[transition-state theory on rev-vdW-DF2//r2SCAN+rVV10] α-cristobalite SiO₂(101) surface with 4.9 single silanols/nm², etch step (*O)3Si(SH) + H2O(g) → (*O)3Si(OH) + H2S(g) (H2O replacing SH), 1.63 nm² cell (remark: r2SCAN+rVV10 missed its lab check on barriers; a higher saddle may lie on the way): decadic logarithm of the barrier-crossing frequency per vacant site in s⁻¹ from the gas at 1 Torr and 25 °C = -8.5, decadic logarithm of the barrier-crossing frequency per vacant site in s⁻¹ from the gas at 1 Torr and 250 °C = -4.1, decadic logarithm of the barrier-crossing frequency per vacant site in s⁻¹ from the gas at 1 Torr and 600 °C = -1.6, log base 10 of the per-second reaction rate constant of the adsorbed species at 25 °C = -8.4, log base 10 of the per-second reaction rate constant of the adsorbed species at 250 °C = 0.6, log base 10 of the per-second reaction rate constant of the adsorbed species at 600 °C = 5.3
[transition-state theory on RPBE//r2SCAN+rVV10] Si(100)-(2×1), with one OH and one H on each dimer, and every OH on the same side of the row, reaction O-H* + AlMe3 → O-AlMe2* + CH4 (first ligand exchange), 1.18 nm² cell (remark: r2SCAN+rVV10 missed its lab check on barriers): log10 of the number of barrier crossings per second per free site from the gas at 1 Torr and 400 °C = -1.1
[transition-state theory on rev-vdW-DF2//r2SCAN+rVV10] fluorinated α-Al₂O₃ (0001) surface with an F coverage of 15.3 nm⁻², ligand transfer F* + AlCl(CH3)2 → CH3* + AlFCl(CH3), which hands CH3 to a top Al atom (originally bonded to 3 O and 3 F), 1.37 nm² cell (remark: r2SCAN+rVV10 missed its lab check on barriers; a surface atom is also pulled from its site; the products lie above the transition state): common logarithm of the reaction frequency per free site in s⁻¹ at 150 °C, gas supplied at 1 Torr = -16.5, common logarithm of the reaction frequency per free site in s⁻¹ at 250 °C, gas supplied at 1 Torr = -13.3, common logarithm of the reaction frequency per free site in s⁻¹ at 350 °C, gas supplied at 1 Torr = -11.1, log10 of the kinetic constant in s⁻¹ for the adsorbed molecule passing over the barrier at 150 °C = -7.7, log10 of the kinetic constant in s⁻¹ for the adsorbed molecule passing over the barrier at 250 °C = -3.9, log10 of the kinetic constant in s⁻¹ for the adsorbed molecule passing over the barrier at 350 °C = -1.3
[transition-state theory on RPBE//r2SCAN+rVV10] dimerized Si₀.₅Ge₀.₅(100)-(2×1) with all dimer atoms singly capped by chlorine, etch step (*Ge)(*Si)GeCl2 + Cl2(g) → (*Si)GeCl3 + *GeCl (Cl2 breaking the Ge-Ge back bond; once the site has reacted with 1 Cl2), at the Ge that starts bonded to Cl at 2.18, Cl at 2.27, Si at 2.44 and Ge at 2.52 Å, whose 2.52 Å bond breaks, 1.22 nm² cell (remark: r2SCAN+rVV10 missed its lab check on barriers; a lower path may exist; includes the strain of a crowded layer; one random arrangement of the alloy): decadic logarithm of the barrier-crossing frequency per vacant site in s⁻¹ from the gas at 1 Torr and 25 °C = -20.5, decadic logarithm of the barrier-crossing frequency per vacant site in s⁻¹ from the gas at 1 Torr and 250 °C = -10.6, decadic logarithm of the barrier-crossing frequency per vacant site in s⁻¹ from the gas at 1 Torr and 600 °C = -5.2